DFT results

LDA run on InGaPSb [P-4m2], Ge replacing Sb (next to 4 Ga), on 1 of 8 sublattice sites (remark: doubtful: it includes the strain energy of another functional's geometry) finished: substitution energy = 0.4 eV
PBEsol run on cesium thallium manganese chloride Cs2TlMnCl6 [Fm-3m], (110) surface, 11.2 Å thick film finished: surface energy = 0.2 J/m²